SevenNet-l3i5 (machine-learned potential) predicts that Ba2SeS2 (space group Cmc21) has a bulk modulus B of 33 GPa.
GGA-PBEsol gives Ti5Mo3 (space group Im-3m, no. 229) a bulk modulus B of 168 GPa.
DFT-LDA predicts that Sr3Se2Te (space group P-3m1, no. 164) has a bulk modulus B of 46 GPa.
PET-MAD-S 1.6 (machine-learned potential) gives Li2BaP2 (space group I4/mmm) a bulk modulus B of 46 GPa.
HSE gives NbVN2 (space group Pmm2, no. 25) (1 + 1 superlattice) a bulk modulus B of 354 GPa.
PBEsol+D3(BJ)+SOC predicts that GaAlPSb (space group P222_1, no. 17) has a bulk modulus B of 71 GPa.
PBEsol+D3 gives Ca4BiTe2Br (space group I4/mmm, no. 139) a bulk modulus B of 41 GPa.
PET-MAD-S 1.6 (machine-learned potential) gives ordered Sn0.5Ge0.3Si0.2 (space group Cm, no. 8) a bulk modulus B of 53 GPa.